When rhombohedral LaEuN2 (space group No. 166) is calculated with r²SCAN+rVV10, the site magnetic moment (max.) is 6.26 μ_B, the spontaneous magnetization is 1.01 T, the Fermi-level spin polarization magnitude is 100 % and the energetic preference for ferromagnetism over the lowest-lying alternative ordering is 13 meV per magnetic atom.

We ran DFT (r2SCAN) on monoclinic CuTiTe2 (space group No. 11) and found that its site magnetic moment (max.) is 0.90 μ_B, its spontaneous magnetization is 0.13 T, its Fermi-level spin polarization magnitude is 89 % and its energetic preference for ferromagnetism over the lowest-lying alternative ordering is 6 meV per magnetic atom.

When cubic Ti3InB (space group No. 221) is calculated with r²SCAN+rVV10, the site magnetic moment (max.) is 0.19 μ_B, the spontaneous magnetization is 0.00 T, the Fermi-level spin polarization magnitude is 0.00 % and the energetic preference for ferromagnetism over the lowest-lying alternative ordering is -6 meV per magnetic atom.

When orthorhombic BaDy2MnO5 (space group No. 62) is calculated with r²SCAN+U (remark: 4f moments left out), the site magnetic moment (max.) is 3.95 μ_B, the spontaneous magnetization is 0.00 T and the energetic preference for ferromagnetism over the lowest-lying alternative ordering is -2 meV per magnetic atom.